Simulation summary

| Crystal | Space group | System | Functional | r_min(Fe–As), charge state q = +2 [Å] | r_min(Fe–Al), charge state q = +1 [Å] |
|---|---|---|---|---|---|
| Al8SbAs7 | F-43m | interstitial Fe, an ordered alloy | DD-RSH-CAM | 2.51 | 2.61 |